First-principles data

When SnSiGe2S4Se4 [No. 12] is calculated with DFT-LDA (remark: doubtful: it includes the strain energy of another functional's geometry), the mixing enthalpy with respect to P-3m1 SnGeS2Se2 and P-3m1 SiGeS2Se2 is 7.392 meV per atom.